Relaxed structures from a DFT study of the reaction O-H* + InCp → O-In* + CpH (first ligand exchange) on amorphous InGaZnO4 with 6.9 OH per nm²

They can include metastable forms, forms that only their symmetry keeps from distorting, and reference structures, such as a clean host or a free molecule. Many lattices were held, and may come from another functional. Learned potentials proposed many of the starting structures, and made any amorphous part.

A slab (5 C, 12 Ga, 19 H, 13 In, 55 O and 12 Zn atoms), relaxed in r2SCAN+rVV10 with the first 49 atoms held:
116
Lattice="10.829 0 0 0.3179 10.7511 0 0 0 30" pbc="T T F"
H 6.159 1.301 6.038
H 9.985 6.903 6
O 6.706 1.677 6.732
H 1.831 8.44 6.737
O 10.09 6.826 6.95
O 8.868 9.608 7.05
H 6.772 5.285 7.134
O 2.513 8.651 7.381
H 3.297 10.146 7.561
Zn 3.717 7.121 7.902
Zn 6.086 3.032 8.03
O 6.423 4.947 7.963
O 2.601 5.678 8.016
In 7.698 0.346 8.124
Zn 0.766 6.134 8.088
Ga 9.493 8.29 8.071
O 3.888 10.652 8.162
O 5.386 7.717 8.442
O 4.489 2.702 9.114
O 0.259 7.92 9.051
O 1.716 3.176 9.243
Zn 1.709 9.127 9.236
Ga 4.83 9.322 9.173
O 7.258 2.042 9.269
In 2.622 1.39 9.402
H 9.552 5.044 9.396
O 10.501 5.272 9.447
O 6.345 10.305 9.376
O 8.415 7.617 9.45
In 3.377 4.463 9.578
In 6.727 6.307 9.645
O 9.246 10.389 9.787
O 0.994 0.127 9.881
O 3.435 8.629 10.243
In 5.629 1.426 10.6
O 8.09 4.944 10.619
O 4.987 5.459 10.582
Ga 10.218 0.599 10.681
O 9.913 2.411 10.734
Zn 8.079 2.971 10.749
In 10.23 7.105 10.838
In 7.68 9.351 10.783
In 0.573 3.853 10.89
O 3.678 0.929 11.12
O 2.184 5.177 11.183
Zn 4.381 7.154 11.381
O 6.287 7.765 11.385
O 6.467 2.804 11.964
Zn 2.419 8.977 11.968
O 0.565 8.504 11.891
O 6.579 0.07 11.985
O 1.535 2.344 12.113
O 10.403 5.538 12.223
Zn 5.669 4.575 12.287
Ga 8.675 4.977 12.444
O 9.951 0.341 12.529
O 8.767 8.314 12.457
Ga 2.895 1.192 12.872
O 3.297 7.322 12.909
Ga 7.109 7.543 13.085
Ga 10.28 9.335 13.104
O 8.904 3.287 13.199
O 7.168 5.711 13.22
In 2.295 5.444 13.277
O 3.044 10.104 13.34
In 10.753 2.166 13.45
In 6.534 1.258 13.613
O 4.257 4.624 13.659
O 4.445 1.661 13.904
O 6.005 8.486 14.203
Zn 4.094 8.608 14.171
O 1.64 1.343 14.47
O 0.977 4.066 14.496
Ga 4.739 3.267 14.773
O 1.264 6.608 14.841
O 10.808 9.631 14.856
O 6.599 2.947 15.038
Ga 8.399 3.363 15.01
O 7.429 0.053 15.103
Zn 1.903 10.297 15.213
H 1.808 7.28 15.315
O 9.746 2.134 15.462
O 9.086 5.005 15.465
O 8.389 7.942 15.535
Ga 7.015 9.189 15.592
Ga 10.975 5.324 15.678
O 2.891 8.656 15.749
Zn 9.235 0.331 15.775
In 1.536 2.581 16.107
O 3.633 3.225 16.3
Zn 10.244 8.435 16.269
Ga 8.408 6.368 16.544
H 3.369 8.719 16.586
H 3.796 3.923 16.946
O 1.475 0.681 17.02
O 10.272 6.665 17.014
O 5.965 9.037 17.077
O 0.763 4.239 17.214
O 6.876 6.128 17.437
O 9.985 10.062 17.396
H 6.423 6.986 17.503
H 0.735 0.448 17.598
H 5.929 9.828 17.624
H 10.837 3.839 17.747
H 7.898 3.843 18.071
H 9.351 10.026 18.119
H 9.771 1.947 18.51
C 8.75 3.927 18.737
In 0.807 6.146 18.879
C 9.739 2.927 18.975
C 8.992 4.995 19.605
H 8.37 5.874 19.709
C 10.587 3.382 19.998
H 0.591 2.84 20.427
C 10.146 4.675 20.386
H 10.463 5.199 21.281

A slab (5 C, 12 Ga, 19 H, 13 In, 55 O and 12 Zn atoms), relaxed in r2SCAN+rVV10 with the first 49 atoms held:
116
Lattice="10.829 0 0 0.3179 10.7511 0 0 0 30" pbc="T T F"
H 6.159 1.301 6.038
H 9.985 6.903 6
O 6.706 1.677 6.732
H 1.831 8.44 6.737
O 10.09 6.826 6.95
O 8.868 9.608 7.05
H 6.772 5.285 7.134
O 2.513 8.651 7.381
H 3.297 10.146 7.561
Zn 3.717 7.121 7.902
Zn 6.086 3.032 8.03
O 6.423 4.947 7.963
O 2.601 5.678 8.016
In 7.698 0.346 8.124
Zn 0.766 6.134 8.088
Ga 9.493 8.29 8.071
O 3.888 10.652 8.162
O 5.386 7.717 8.442
O 4.489 2.702 9.114
O 0.259 7.92 9.051
O 1.716 3.176 9.243
Zn 1.709 9.127 9.236
Ga 4.83 9.322 9.173
O 7.258 2.042 9.269
In 2.622 1.39 9.402
H 9.552 5.044 9.396
O 10.501 5.272 9.447
O 6.345 10.305 9.376
O 8.415 7.617 9.45
In 3.377 4.463 9.578
In 6.727 6.307 9.645
O 9.246 10.389 9.787
O 0.994 0.127 9.881
O 3.435 8.629 10.243
In 5.629 1.426 10.6
O 8.09 4.944 10.619
O 4.987 5.459 10.582
Ga 10.218 0.599 10.681
O 9.913 2.411 10.734
Zn 8.079 2.971 10.749
In 10.23 7.105 10.838
In 7.68 9.351 10.783
In 0.573 3.853 10.89
O 3.678 0.929 11.12
O 2.184 5.177 11.183
Zn 4.381 7.154 11.381
O 6.287 7.765 11.385
O 6.467 2.804 11.964
Zn 2.419 8.977 11.968
O 0.567 8.506 11.883
O 6.579 0.068 11.982
O 1.535 2.316 12.099
O 10.401 5.542 12.216
Zn 5.663 4.575 12.297
Ga 8.676 4.976 12.44
O 9.958 0.35 12.534
O 8.768 8.318 12.453
Ga 2.898 1.195 12.877
O 3.296 7.321 12.912
Ga 7.114 7.541 13.086
Ga 10.285 9.339 13.094
O 8.908 3.291 13.199
O 7.173 5.708 13.227
In 2.276 5.445 13.276
O 3.025 10.109 13.347
In 10.779 2.181 13.468
In 6.55 1.262 13.605
O 4.248 4.618 13.665
O 4.46 1.643 13.894
O 6 8.473 14.212
Zn 4.088 8.614 14.168
O 0.954 4.066 14.426
O 1.672 1.383 14.513
Ga 4.727 3.247 14.767
O 1.222 6.624 14.824
O 10.824 9.626 14.846
O 6.599 2.942 15.034
Ga 8.4 3.357 15.002
O 7.439 0.04 15.082
Zn 1.908 10.326 15.22
H 1.789 7.27 15.3
O 9.735 2.113 15.454
O 9.099 4.966 15.537
O 8.405 7.912 15.481
Ga 7.043 9.174 15.576
Ga 0.195 5.271 15.711
Zn 9.248 0.303 15.751
O 2.898 8.678 15.76
In 1.52 2.612 16.17
Zn 10.281 8.402 16.233
O 3.667 3.196 16.317
Ga 8.442 6.38 16.54
H 3.374 8.747 16.597
H 3.739 3.986 16.867
O 1.424 0.675 17.042
O 10.289 6.665 17.049
O 6.101 9.051 17.136
O 0.891 4.304 17.176
O 9.949 10.012 17.377
H 0.672 0.426 17.598
O 7.01 6.203 17.602
H 6.56 7.063 17.647
H 5.934 9.903 17.55
H 9.797 2.4 17.804
H 9.257 9.904 18.038
H 7.53 3.837 18.051
C 9.213 2.44 18.74
H 8.65 1.497 18.766
C 8.327 3.64 18.757
In 0.659 5.741 18.824
C 8.659 4.417 19.811
C 10.084 2.62 19.937
H 8.184 5.354 20.074
H 10.862 1.928 20.234
C 9.75 3.778 20.549
H 10.201 4.176 21.451

A slab (5 C, 12 Ga, 19 H, 13 In, 55 O and 12 Zn atoms), relaxed in r2SCAN+rVV10 with the first 49 atoms held:
116
Lattice="10.829 0 0 0.3179 10.7511 0 0 0 30" pbc="T T F"
H 6.159 1.301 6.038
H 9.985 6.903 6
O 6.706 1.677 6.732
H 1.831 8.44 6.737
O 10.09 6.826 6.95
O 8.868 9.608 7.05
H 6.772 5.285 7.134
O 2.513 8.651 7.381
H 3.297 10.146 7.561
Zn 3.717 7.121 7.902
Zn 6.086 3.032 8.03
O 6.423 4.947 7.963
O 2.601 5.678 8.016
In 7.698 0.346 8.124
Zn 0.766 6.134 8.088
Ga 9.493 8.29 8.071
O 3.888 10.652 8.162
O 5.386 7.717 8.442
O 4.489 2.702 9.114
O 0.259 7.92 9.051
O 1.716 3.176 9.243
Zn 1.709 9.127 9.236
Ga 4.83 9.322 9.173
O 7.258 2.042 9.269
In 2.622 1.39 9.402
H 9.552 5.044 9.396
O 10.501 5.272 9.447
O 6.345 10.305 9.376
O 8.415 7.617 9.45
In 3.377 4.463 9.578
In 6.727 6.307 9.645
O 9.246 10.389 9.787
O 0.994 0.127 9.881
O 3.435 8.629 10.243
In 5.629 1.426 10.6
O 8.09 4.944 10.619
O 4.987 5.459 10.582
Ga 10.218 0.599 10.681
O 9.913 2.411 10.734
Zn 8.079 2.971 10.749
In 10.23 7.105 10.838
In 7.68 9.351 10.783
In 0.573 3.853 10.89
O 3.678 0.929 11.12
O 2.184 5.177 11.183
Zn 4.381 7.154 11.381
O 6.287 7.765 11.385
O 6.467 2.804 11.964
Zn 2.419 8.977 11.968
O 0.558 8.518 11.877
O 6.589 0.071 11.984
O 1.537 2.362 12.124
O 10.402 5.539 12.216
Zn 5.66 4.568 12.312
Ga 8.676 4.98 12.44
O 9.949 0.357 12.531
O 8.758 8.314 12.477
Ga 2.897 1.196 12.87
O 3.306 7.315 12.907
Ga 7.097 7.537 13.079
Ga 10.276 9.347 13.093
O 8.91 3.317 13.236
O 7.176 5.709 13.233
In 2.3 5.415 13.287
O 3.047 10.107 13.325
In 10.762 2.189 13.479
In 6.565 1.266 13.611
O 4.257 4.596 13.688
O 4.471 1.637 13.865
Zn 4.101 8.622 14.145
O 6.009 8.436 14.246
O 1.647 1.343 14.469
O 0.957 4.051 14.54
Ga 4.717 3.214 14.793
O 1.314 6.586 14.812
O 10.792 9.635 14.843
O 6.605 2.946 15.048
Ga 8.412 3.383 15.049
O 7.409 0.023 15.105
Zn 1.888 10.302 15.195
H 1.867 7.266 15.257
O 9.731 2.11 15.467
Ga 6.991 9.175 15.636
O 9.119 4.95 15.678
O 8.346 7.939 15.729
O 2.903 8.69 15.715
Zn 9.211 0.315 15.773
Ga 0.26 5.328 15.807
In 1.538 2.541 16.145
O 3.647 3.026 16.308
H 4.371 6.392 16.296
Zn 10.333 8.456 16.288
H 3.363 8.747 16.562
Ga 8.627 6.41 16.712
O 1.431 0.625 17.021
H 3.835 3.718 16.984
O 10.459 6.717 16.999
O 5.881 9.201 17.11
O 0.813 4.163 17.262
C 4.061 6.066 17.284
H 5.69 10.096 17.413
O 10.01 10.081 17.402
H 0.653 0.386 17.546
H 2.173 7.21 17.662
H 5.617 4.546 17.818
H 1.421 4.613 17.883
C 2.899 6.476 17.987
C 4.69 5.048 18.064
O 7.476 6.307 18.114
H 9.365 9.99 18.111
H 7.711 5.611 18.738
In 5.38 7.488 19.036
C 3.92 4.854 19.233
C 2.819 5.731 19.183
H 2.064 5.852 19.95
H 4.148 4.161 20.033

A slab (5 C, 12 Ga, 19 H, 13 In, 55 O and 12 Zn atoms), relaxed in r2SCAN+rVV10 with the first 49 atoms held:
116
Lattice="10.829 0 0 0.3179 10.7511 0 0 0 30" pbc="T T F"
H 6.159 1.301 6.038
H 9.985 6.903 6
O 6.706 1.677 6.732
H 1.831 8.44 6.737
O 10.09 6.826 6.95
O 8.868 9.608 7.05
H 6.772 5.285 7.134
O 2.513 8.651 7.381
H 3.297 10.146 7.561
Zn 3.717 7.121 7.902
Zn 6.086 3.032 8.03
O 6.423 4.947 7.963
O 2.601 5.678 8.016
In 7.698 0.346 8.124
Zn 0.766 6.134 8.088
Ga 9.493 8.29 8.071
O 3.888 10.652 8.162
O 5.386 7.717 8.442
O 4.489 2.702 9.114
O 0.259 7.92 9.051
O 1.716 3.176 9.243
Zn 1.709 9.127 9.236
Ga 4.83 9.322 9.173
O 7.258 2.042 9.269
In 2.622 1.39 9.402
H 9.552 5.044 9.396
O 10.501 5.272 9.447
O 6.345 10.305 9.376
O 8.415 7.617 9.45
In 3.377 4.463 9.578
In 6.727 6.307 9.645
O 9.246 10.389 9.787
O 0.994 0.127 9.881
O 3.435 8.629 10.243
In 5.629 1.426 10.6
O 8.09 4.944 10.619
O 4.987 5.459 10.582
Ga 10.218 0.599 10.681
O 9.913 2.411 10.734
Zn 8.079 2.971 10.749
In 10.23 7.105 10.838
In 7.68 9.351 10.783
In 0.573 3.853 10.89
O 3.678 0.929 11.12
O 2.184 5.177 11.183
Zn 4.381 7.154 11.381
O 6.287 7.765 11.385
O 6.467 2.804 11.964
Zn 2.419 8.977 11.968
O 0.564 8.491 11.914
O 6.597 0.078 11.973
O 1.545 2.375 12.138
O 10.401 5.537 12.213
Zn 5.661 4.564 12.315
Ga 8.676 4.977 12.438
O 9.972 0.356 12.542
O 8.767 8.316 12.476
Ga 2.897 1.192 12.879
O 3.306 7.312 12.914
Ga 7.106 7.537 13.074
Ga 10.279 9.353 13.11
O 8.918 3.317 13.234
O 7.179 5.709 13.233
In 2.316 5.394 13.281
O 3.025 10.108 13.326
In 10.778 2.196 13.493
In 6.568 1.26 13.608
O 4.261 4.581 13.69
O 4.476 1.626 13.865
Zn 4.102 8.626 14.13
O 6.02 8.459 14.211
O 1.661 1.358 14.495
O 0.978 4.072 14.557
H 1.214 7.509 14.709
Ga 4.714 3.198 14.804
O 1.363 6.562 14.824
O 10.861 9.56 14.868
O 6.605 2.937 15.045
Ga 8.405 3.385 15.041
O 7.782 10.738 15.035
Zn 1.927 10.336 15.272
O 9.736 2.124 15.462
Ga 6.974 9.185 15.628
O 9.1 4.959 15.669
Zn 9.218 0.336 15.762
Ga 0.233 5.347 15.797
O 8.334 7.955 15.753
O 3.303 9.069 15.86
In 1.535 2.574 16.168
H 4.317 6.388 16.204
O 3.644 3.031 16.317
Zn 10.237 8.511 16.381
H 3.078 8.355 16.469
Ga 8.603 6.409 16.715
H 4.988 9.462 16.818
H 3.841 3.728 16.988
O 10.439 6.735 16.985
O 1.334 0.68 17.053
O 5.895 9.236 17.108
C 4.012 6.093 17.204
O 0.78 4.196 17.263
O 9.933 10.142 17.432
H 2.074 7.182 17.55
H 0.557 0.473 17.59
H 5.592 4.617 17.78
H 1.386 4.655 17.88
C 2.844 6.502 17.895
C 4.653 5.105 18.009
O 7.459 6.336 18.119
H 9.232 10.089 18.091
H 7.668 5.643 18.755
In 5.369 7.607 18.941
C 2.774 5.788 19.112
C 3.885 4.926 19.181
H 2.017 5.917 19.874
H 4.123 4.256 19.997

A slab (5 C, 12 Ga, 19 H, 13 In, 55 O and 12 Zn atoms), relaxed in r2SCAN+rVV10 with the first 49 atoms held:
116
Lattice="10.829 0 0 0.3179 10.7511 0 0 0 30" pbc="T T F"
H 6.159 1.301 6.038
H 9.985 6.903 6
O 6.706 1.677 6.732
H 1.831 8.44 6.737
O 10.09 6.826 6.95
O 8.868 9.608 7.05
H 6.772 5.285 7.134
O 2.513 8.651 7.381
H 3.297 10.146 7.561
Zn 3.717 7.121 7.902
Zn 6.086 3.032 8.03
O 6.423 4.947 7.963
O 2.601 5.678 8.016
In 7.698 0.346 8.124
Zn 0.766 6.134 8.088
Ga 9.493 8.29 8.071
O 3.888 10.652 8.162
O 5.386 7.717 8.442
O 4.489 2.702 9.114
O 0.259 7.92 9.051
O 1.716 3.176 9.243
Zn 1.709 9.127 9.236
Ga 4.83 9.322 9.173
O 7.258 2.042 9.269
In 2.622 1.39 9.402
H 9.552 5.044 9.396
O 10.501 5.272 9.447
O 6.345 10.305 9.376
O 8.415 7.617 9.45
In 3.377 4.463 9.578
In 6.727 6.307 9.645
O 9.246 10.389 9.787
O 0.994 0.127 9.881
O 3.435 8.629 10.243
In 5.629 1.426 10.6
O 8.09 4.944 10.619
O 4.987 5.459 10.582
Ga 10.218 0.599 10.681
O 9.913 2.411 10.734
Zn 8.079 2.971 10.749
In 10.23 7.105 10.838
In 7.68 9.351 10.783
In 0.573 3.853 10.89
O 3.678 0.929 11.12
O 2.184 5.177 11.183
Zn 4.381 7.154 11.381
O 6.287 7.765 11.385
O 6.467 2.804 11.964
Zn 2.419 8.977 11.968
O 0.559 8.544 11.818
O 6.584 0.078 11.991
O 10.419 5.543 12.219
O 1.513 2.361 12.26
Zn 5.677 4.58 12.287
Ga 8.691 4.981 12.441
O 9.954 0.347 12.531
O 8.763 8.3 12.461
Ga 2.92 1.236 12.861
O 3.29 7.346 12.898
Ga 7.101 7.547 13.081
Ga 10.277 9.331 13.08
O 8.911 3.299 13.21
O 7.181 5.716 13.22
In 2.281 5.441 13.288
O 3.035 10.161 13.297
In 6.572 1.298 13.612
In 10.712 2.101 13.592
O 4.253 4.647 13.644
O 4.441 1.691 13.905
Zn 4.101 8.612 14.149
O 6.004 8.515 14.173
O 0.942 4.12 14.569
O 1.554 1.297 14.729
Ga 4.743 3.3 14.77
O 1.377 6.634 14.847
O 10.936 9.42 14.757
O 6.601 3.014 15.016
Ga 8.398 3.484 15.012
Zn 1.876 10.167 14.976
O 7.389 0.133 15.153
H 1.876 7.335 15.309
O 9.66 2.203 15.545
O 9.111 5.098 15.481
Ga 6.879 9.308 15.61
Ga 0.192 5.489 15.771
O 8.212 8.061 15.777
O 2.996 8.771 15.777
In 1.518 2.744 16.171
Zn 10.147 8.567 16.224
O 3.677 3.291 16.318
Zn 8.65 0.861 16.501
H 3.644 9.008 16.465
Ga 8.457 6.433 16.619
H 3.767 4.094 16.847
O 5.568 9.448 16.888
O 10.272 6.805 16.978
O 1.017 4.515 17.217
H 5.616 10.31 17.313
O 9.955 10.129 17.452
H 6.747 2.032 17.561
O 7.146 5.764 17.646
O 1.511 1.457 17.837
H 6.585 6.461 18.004
H 0.576 4.576 18.07
H 9.271 9.953 18.127
H 2.4 1.477 18.217
C 7.523 1.615 18.201
H 8.973 3.313 18.28
C 8.64 2.365 18.685
C 7.344 0.507 19.102
H 6.873 10.516 19.059
In 0.72 10.661 19.113
C 9.155 1.712 19.81
C 8.335 0.572 20.073
H 9.93 2.102 20.461
H 8.776 10.633 20.9

A slab (5 C, 12 Ga, 19 H, 13 In, 55 O and 12 Zn atoms), relaxed in r2SCAN+rVV10 with the first 49 atoms held:
116
Lattice="10.829 0 0 0.3179 10.7511 0 0 0 30" pbc="T T F"
H 6.159 1.301 6.038
H 9.985 6.903 6
O 6.706 1.677 6.732
H 1.832 8.44 6.737
O 10.09 6.826 6.95
O 8.868 9.608 7.05
H 6.772 5.285 7.134
O 2.513 8.651 7.381
H 3.297 10.146 7.561
Zn 3.717 7.121 7.902
Zn 6.086 3.032 8.03
O 6.423 4.947 7.963
O 2.601 5.678 8.016
In 7.698 0.346 8.124
Zn 0.766 6.134 8.088
Ga 9.493 8.29 8.071
O 3.888 10.652 8.162
O 5.386 7.717 8.442
O 4.489 2.702 9.114
O 0.259 7.92 9.051
O 1.716 3.176 9.243
Zn 1.709 9.127 9.236
Ga 4.83 9.322 9.173
O 7.258 2.042 9.269
In 2.622 1.39 9.402
H 9.552 5.044 9.396
O 10.501 5.272 9.447
O 8.415 7.617 9.45
O 6.345 10.305 9.376
In 3.377 4.463 9.578
In 6.727 6.307 9.645
O 9.246 10.39 9.787
O 0.994 0.127 9.881
O 3.435 8.628 10.243
In 5.629 1.426 10.6
O 8.09 4.944 10.619
O 4.987 5.459 10.582
Ga 10.218 0.599 10.681
O 9.913 2.411 10.734
Zn 8.079 2.971 10.749
In 10.23 7.105 10.838
In 7.68 9.351 10.783
In 0.573 3.853 10.89
O 3.678 0.929 11.12
O 2.184 5.177 11.183
Zn 4.381 7.154 11.381
O 6.286 7.765 11.385
O 6.467 2.804 11.964
Zn 2.419 8.978 11.968
O 0.559 8.518 11.876
O 6.591 0.072 11.984
O 1.541 2.365 12.126
O 10.402 5.538 12.215
Zn 5.659 4.567 12.313
Ga 8.676 4.976 12.441
O 9.953 0.36 12.532
O 8.76 8.314 12.475
Ga 2.902 1.197 12.871
O 3.308 7.314 12.908
Ga 7.101 7.534 13.077
Ga 10.278 9.349 13.092
O 8.912 3.315 13.242
O 7.177 5.706 13.234
In 2.302 5.413 13.289
O 3.051 10.107 13.323
In 10.769 2.191 13.483
In 6.575 1.269 13.61
O 4.259 4.592 13.69
O 4.478 1.634 13.865
Zn 4.108 8.623 14.142
O 6.015 8.435 14.245
O 1.654 1.344 14.471
O 0.962 4.05 14.546
Ga 4.722 3.21 14.795
O 1.321 6.584 14.817
O 10.8 9.637 14.841
O 7.422 0.023 15.098
O 6.611 2.945 15.052
Ga 8.419 3.383 15.056
Zn 1.896 10.302 15.194
H 1.875 7.265 15.258
O 9.74 2.11 15.472
Ga 7.007 9.175 15.628
O 9.126 4.949 15.69
O 8.361 7.938 15.719
O 2.91 8.689 15.713
Zn 9.221 0.315 15.774
Ga 0.268 5.327 15.816
In 1.542 2.538 16.151
O 3.653 3.02 16.311
H 4.373 6.398 16.29
Zn 10.349 8.455 16.284
H 3.369 8.747 16.561
Ga 8.636 6.417 16.714
O 1.438 0.62 17.022
H 3.841 3.714 16.985
O 10.468 6.719 17.006
O 5.904 9.203 17.108
O 0.823 4.161 17.27
C 4.064 6.071 17.278
H 5.717 10.099 17.412
O 10.019 10.079 17.401
H 0.659 0.379 17.546
H 2.175 7.213 17.658
H 5.622 4.552 17.81
H 1.432 4.609 17.891
C 2.902 6.48 17.982
C 4.694 5.053 18.057
O 7.481 6.322 18.115
H 9.375 9.985 18.109
H 7.718 5.633 18.746
In 5.387 7.491 19.025
C 3.925 4.857 19.226
C 2.823 5.733 19.177
H 2.069 5.853 19.945
H 4.154 4.164 20.025

A slab (5 C, 12 Ga, 19 H, 13 In, 55 O and 12 Zn atoms), relaxed in r2SCAN+rVV10 with the first 49 atoms held:
116
Lattice="10.829 0 0 0.3179 10.7511 0 0 0 30" pbc="T T F"
H 6.159 1.301 6.038
H 9.985 6.903 6
O 6.706 1.677 6.732
H 1.831 8.44 6.737
O 10.09 6.826 6.95
O 8.868 9.608 7.05
H 6.772 5.285 7.134
O 2.513 8.651 7.381
H 3.297 10.146 7.561
Zn 3.717 7.121 7.902
Zn 6.086 3.032 8.03
O 6.423 4.947 7.963
O 2.601 5.678 8.016
In 7.698 0.346 8.124
Zn 0.766 6.134 8.088
Ga 9.493 8.29 8.071
O 3.888 10.652 8.162
O 5.386 7.717 8.442
O 4.489 2.702 9.114
O 0.259 7.92 9.051
O 1.716 3.176 9.243
Zn 1.709 9.127 9.236
Ga 4.83 9.322 9.173
O 7.258 2.042 9.269
In 2.622 1.39 9.402
H 9.552 5.044 9.396
O 10.501 5.272 9.447
O 6.345 10.305 9.376
O 8.415 7.617 9.45
In 3.377 4.463 9.578
In 6.727 6.307 9.645
O 9.246 10.389 9.787
O 0.994 0.127 9.881
O 3.435 8.629 10.243
In 5.629 1.426 10.6
O 8.09 4.944 10.619
O 4.987 5.459 10.582
Ga 10.218 0.599 10.681
O 9.913 2.411 10.734
Zn 8.079 2.971 10.749
In 10.23 7.105 10.838
In 7.68 9.351 10.783
In 0.573 3.853 10.89
O 3.678 0.929 11.12
O 2.184 5.177 11.183
Zn 4.381 7.154 11.381
O 6.287 7.765 11.385
O 6.467 2.804 11.964
Zn 2.419 8.977 11.968
O 0.564 8.511 11.877
O 6.574 0.065 11.973
O 1.547 2.371 12.132
O 10.402 5.539 12.221
Zn 5.655 4.568 12.293
Ga 8.675 4.975 12.442
O 9.965 0.353 12.533
O 8.765 8.318 12.453
Ga 2.906 1.203 12.875
O 3.301 7.317 12.913
Ga 7.116 7.544 13.101
Ga 10.279 9.34 13.09
O 8.924 3.305 13.225
O 7.169 5.707 13.226
In 2.29 5.427 13.3
O 3.026 10.115 13.328
In 10.774 2.184 13.474
In 6.558 1.259 13.589
O 4.255 4.592 13.671
O 4.464 1.642 13.89
Zn 4.081 8.639 14.142
O 5.985 8.492 14.211
O 1.663 1.354 14.483
O 0.953 4.072 14.565
Ga 4.748 3.235 14.795
O 1.296 6.599 14.844
O 10.807 9.6 14.844
O 7.473 0.027 15.034
O 6.627 2.894 15.006
Ga 8.431 3.341 15.038
Zn 1.872 10.308 15.194
H 1.838 7.274 15.304
O 9.767 2.09 15.47
H 6.557 5.349 15.456
O 8.327 7.857 15.471
Ga 7.063 9.183 15.551
O 9.095 4.894 15.709
Zn 9.258 0.293 15.756
Ga 0.178 5.357 15.808
O 2.914 8.721 15.755
In 1.538 2.579 16.132
H 4.83 7.174 16.162
Zn 10.234 8.371 16.224
O 3.66 3.131 16.316
C 6.312 5.542 16.502
H 3.344 8.842 16.61
Ga 8.349 6.382 16.66
C 5.22 6.41 16.819
O 1.408 0.671 17.038
H 3.893 3.779 17.003
O 10.288 6.665 16.991
O 6.109 9.4 17.137
O 0.977 4.276 17.243
H 5.943 10.337 17.299
O 9.904 9.995 17.372
H 0.637 0.438 17.576
H 7.076 3.745 17.641
C 6.377 4.57 17.574
C 4.689 6.032 18.05
H 9.179 9.882 17.995
H 0.462 4.279 18.056
O 7.977 7.197 18.363
C 5.423 4.89 18.52
H 3.791 6.434 18.506
H 8.799 7.235 18.867
In 6.11 8.106 19.177
H 5.269 4.389 19.468

A slab (12 Ga, 13 H, 13 In, 55 O and 12 Zn atoms), relaxed in r2SCAN+rVV10 with the first 49 atoms held:
105
Lattice="10.829 0 0 0.3179 10.7511 0 0 0 30" pbc="T T F"
H 6.159 1.301 6.038
H 9.985 6.903 6
O 6.706 1.677 6.732
H 1.831 8.44 6.737
O 10.09 6.826 6.95
O 8.868 9.608 7.05
H 6.772 5.285 7.134
O 2.513 8.651 7.381
H 3.297 10.146 7.561
Zn 3.717 7.121 7.902
Zn 6.086 3.032 8.03
O 6.423 4.947 7.963
O 2.601 5.678 8.016
In 7.698 0.346 8.124
Zn 0.766 6.134 8.088
Ga 9.493 8.29 8.071
O 3.888 10.652 8.162
O 5.386 7.717 8.442
O 4.489 2.702 9.114
O 0.259 7.92 9.051
O 1.716 3.176 9.243
Zn 1.709 9.127 9.236
Ga 4.83 9.322 9.173
O 7.258 2.042 9.269
In 2.622 1.39 9.402
H 9.552 5.044 9.396
O 10.501 5.272 9.447
O 6.345 10.305 9.376
O 8.415 7.617 9.45
In 3.377 4.463 9.578
In 6.727 6.307 9.645
O 9.246 10.389 9.787
O 0.994 0.127 9.881
O 3.435 8.629 10.243
In 5.629 1.426 10.6
O 8.09 4.944 10.619
O 4.987 5.459 10.582
Ga 10.218 0.599 10.681
O 9.913 2.411 10.734
Zn 8.079 2.971 10.749
In 10.23 7.105 10.838
In 7.68 9.351 10.783
In 0.573 3.853 10.89
O 3.678 0.929 11.12
O 2.184 5.177 11.183
Zn 4.381 7.154 11.381
O 6.287 7.765 11.385
O 6.467 2.804 11.964
Zn 2.419 8.977 11.968
O 0.552 8.524 11.88
O 6.57 0.069 11.989
O 10.421 5.545 12.216
O 1.533 2.355 12.26
Zn 5.673 4.571 12.288
Ga 8.69 4.985 12.446
O 9.982 0.359 12.54
O 8.746 8.309 12.469
Ga 2.93 1.229 12.847
O 3.281 7.352 12.896
Ga 7.085 7.542 13.085
Ga 10.243 9.346 13.086
O 8.927 3.304 13.183
O 7.174 5.715 13.215
In 2.279 5.451 13.287
O 2.983 10.165 13.322
In 6.519 1.277 13.616
In 10.76 2.179 13.612
O 4.246 4.653 13.624
O 4.42 1.704 13.888
O 5.969 8.475 14.193
Zn 4.072 8.61 14.166
O 1.022 4.098 14.555
O 1.487 1.293 14.811
Ga 4.734 3.335 14.796
O 1.257 6.667 14.805
O 10.73 9.589 14.849
O 6.59 2.974 14.98
Ga 8.369 3.425 14.989
Zn 1.813 10.173 14.99
O 7.356 0.043 15.112
H 1.819 7.282 15.318
O 9.109 5.046 15.417
O 9.605 2.138 15.477
Ga 6.875 9.223 15.633
Ga 0.171 5.403 15.747
Zn 9.151 0.34 15.794
O 8.24 8 15.756
O 2.908 8.748 15.762
In 1.832 2.781 16.175
Zn 10.192 8.459 16.345
O 3.862 3.27 16.383
H 3.514 8.958 16.493
Ga 8.444 6.355 16.582
O 5.575 9.282 16.923
O 10.26 6.696 17.001
O 0.862 4.349 17.171
O 10.077 10.132 17.377
O 7.141 5.678 17.608
H 5.773 9.916 17.623
H 6.429 6.311 17.748
O 2.343 1.567 17.842
In 4.589 1.83 17.87
H 0.594 4.509 18.079
H 1.763 0.886 18.197
H 9.548 10.148 18.178
